First-principles data

wurtzite AlN (P63mc), B on Al's site next to Be on Al's site, charge 0, C1 symmetry by RPBE at r2SCAN's lattice → average distance between the defect B atom and 3 neighboring N atoms 1.631 Å, average distance between the defect Be atom and 3 neighboring N atoms 1.702 Å